amorphous 73TiO₂·21GeO₂·6HfO₂
functional: r2SCAN with HSE06's shift
remark: a learned potential made the glass
calculated optical band gap Eg from the Tauc plot: 4.16 eV
index of refraction at 633 nm: 2.235